First-principles data

r²SCAN run on two-Si-coordinated N dangling bond with extra H near the interface of Si3N4 and the polar faces of Al0.25Ga0.75N, 3.3 Å inside a-Si3N4, from interface 1, the metal face (0001) of Al0.25Ga0.75N against Si3N4 (remark: one site in one model; shallow levels aren't counted; a lower structure may be missing) finished: charge state stable throughout the band gap of Al0.25Ga0.75N = 0.00 e
r2SCAN+rVV10 run on wurtzite ZnO with 8.33% Li and 8.33% Y on the cation sublattice, 0 GPa, Zn40Li4Y4O48 quasirandom supercell, single configuration finished: average volume per cation = 23.97 Å³, ratio of lattice constants c/a = 1.567, ⟨u⟩ = 0.3904
PBEsol run on lead adatom on gold (100) (remark: the same calculation in r2SCAN+rVV10 missed its lab check on metal adatoms) finished: adatom adsorption energy E_ads (gas-phase atom as zero, negative if bound) = -4.199 eV
r2SCAN molecular dynamics run on β-Si3N4(0001), bare and reconstructed, one impact of a neutral 25 eV Ar atom, 0 K slab, normal-incidence trajectory whose line lies 0.67 Å from N 0.5 Å under the top and 1.64 Å from Si 0.9 Å under the top (remark: not checked against measurements; one trajectory, not a mean) finished: residual broken-bond count in the slab = 0.00
r²SCAN run on O_i defect in amorphous In-Zn oxide, cation ratio In:Zn = 5:1, site hosting a peroxo group at defect charge 0, each O bound to two In (2.12, 2.19 Å for one and 2.18, 2.42 Å for the other), Fermi level at the bottom of the conduction band, with respect to 1/2 O2 (remark: a learned potential made the glass; not checked against measurements, and a related check on crystals missed; one site in one model) finished: E^f (q = -2) = 0.11 eV
PBEsol run on otherwise H-covered Ge(110), band of the rock of GeH3 bonded to Ge (2 modes per cell) at the reacting site before the step GeH3* → GeH* + H2(g) (at two bonded surface atoms (Ge-GeH3 and Ge-H)), 1.4 nm² cell (remark: not checked against measurements) finished: surface-normal component of the infrared intensity per cell = 1.6 km/mol
r2SCAN-D4/SMD//B3LYP-D4 run on silicon native-oxide cluster Si(OSiH3)2(SiH3)-H: Si-H cleavage by aqueous HF2⁻ with NH4⁺, with 3 extra water molecules treated explicitly, 1 mol L⁻¹ preassembled etchant, via an associative pathway (remark: this method missed its lab check; the change with temperature is unreliable) finished: base-10 logarithm of the per-bond Eyring rate in s⁻¹ at 80 °C and a pre-associated etchant concentration of 1 mol L⁻¹ = 4.3
harmonic transition-state theory on r2SCAN+rVV10//rev-vdW-DF2 run on reaction Ru(Me-amd)2(CO)2* → Ru(CH3NC(CH3)NCH2)(Me-amd)(CO)2* + H* on Ru(10-15) precovered with 5.9 CO per nm², 1.69 nm² cell, Me-amd: N,N'-dimethylacetamidinate (remark: the same calculation in rev-vdW-DF2 missed its lab check on clean surfaces' barriers; any barrier to entering the layer is left out; may be too fast, as any rise to the separated fragments isn't counted) finished: decadic logarithm of the reactive sticking coefficient at 300 °C in the absence of blocking by the layer = 0.0
RPBE//rev-vdW-DF2 run on reaction Rh(EtCp)(cod)* → Rh(cod)* + (EtCp)* on Rh(211) precovered with 1.1 (EtCp) per nm², 1.78 nm² cell, cod: 1,5-cyclooctadiene (remark: the clean surface was searched harder than the layer) finished: difference in gas-referenced transition-state energy between the covered and clean surfaces (covered − clean) = 0.80 eV
r²SCAN run on B diffusion along the coincidence interface of Ru(0001) with β-Si3N4(0001), lattices matched 25:3 by surface cells, in-plane rotation 30°, Si3N4 lattice strained to fit by 2.6% and 2.6% (remark: this method missed its lab check; an idealized interface) finished: Em of interstitial B along [2-1-10] = 1.91 eV, Em of interstitial B along [01-10] = 1.91 eV
DLPNO-CCSD(T)/CBS//B3LYP-D4 plus ωB97M-V/SMD solvation run on H3O⁺-mediated Si–O bond hydrolysis in Si(CH3)(OH)2–OH (low-k SiCOH cluster model) in aqueous solution, with 3 extra explicit water molecules and 1 M etchant, via an associative route (remark: this method missed its lab check; probably too high, as the hydronium must stay beside the bond) finished: ΔG of the reactant complex vs. separated reactants (25 °C) = 26.5 kJ mol⁻¹, ΔG of the adduct intermediate with respect to the separate reactants at 25 °C = 81.3 kJ mol⁻¹, relative free energy of the product complex (PC) at 25 °C, with the sum of the isolated reactants set to zero = 30.4 kJ mol⁻¹
HSE06 run on α-quartz SiO2 [#154], N_{O}-C_{Si}, global-minimum configuration found for each charge state (remark: not checked against measurements) finished: relaxation volume in charge state -1 with the Fermi level at the valence band maximum = -26.8 Å³, ΔV_rel (q = -1, EF = EC) = -43.6 Å³, dE_f/dε_∥ ((001) biaxial strain, tension positive, charge state -1, EF = E_VBM) = 88 meV/%, minimum ∂E_form/∂ε over orientations, uniaxial tension along [100] with lateral relaxation, charge state -1, Fermi level at Ev = 18 meV/%, strain coefficient of the formation energy (tension positive) for uniaxial loading along [100] with free lateral relaxation, most positive over orientations, charge -1, Fermi level at EV = 55 meV/%